Calculated properties

Within LAK + Landauer transport, C solutes at the symmetric Σ3 (111)[1-10] tilt boundary in bcc Mo (interstitial occupancy, solute areal density of 1.45×10¹⁴ cm⁻²) (remark: the same calculation in r2SCAN missed its lab check on pure metals' clean boundaries; may not be converged) is found to have a specific resistance added to the clean boundary's of 0.064 fΩ m², a specific resistance of 0.871 fΩ m², a mean electron reflection probability of 50.3 % and a Landauer conductance per area of 0.5775 ×10¹⁵ S/m².